{"compound": "Co₃Pt₂Ni₃", "space_group": "R3̄m, No. 166", "method": "HSE06 hybrid DFT", "remark": "doubtful: the cell isn't fully relaxed", "calculated energy gap [eV]": 0.00}